Simulation summary

We ran rev-vdW-DF2 on vacancy-ordered double perovskite cesium zirconium bromide and found that its magnetic moment per atom is 0.00 μB per atom. When CsPd4Sr in F-43m is calculated with r²SCAN, the magnetic moment per atom is 0.00 μB per atom. We ran r2SCAN+rVV10 on NbO2Br (niobium dioxide bromide) in Cmcm and found that its magnetic moment per atom is 0.00 μB per atom. When O4SnTi in Cmmm is calculated with r2SCAN+rVV10, the magnetic moment per atom is 0.00 μB per atom.